## HgZnCd2S4 [Amm2, orthorhombic]
PBEsol+D3 results
remark: doubtful: it includes the strain energy of another functional's geometry
E_mix (ref. HgZn3S4 and HgCd3S4, both Amm2): 12.23 meV/atom